First-principles data

Experimentally, CuSO4 (chalcocyanite, Pnma) has a formation enthalpy of -184.36 kcal/mol. When CuSO4 [I-4] is calculated with r2SCAN+D4, the ΔHf is -1.24 eV atom⁻¹.
We ran DFT-PBEsol on Li3Hf2ZrSe6 [P-31m] and found that its ΔHf is -1.36 eV atom⁻¹.
We ran mBEEF on Ru3 Ti4 W1 [P4/mmm] and found that its ΔHf is -0.65 eV atom⁻¹.
When Cr2 O6 Sr3 [I4/mmm] is calculated with DFT-r2SCAN, the ΔHf is -2.76 eV atom⁻¹.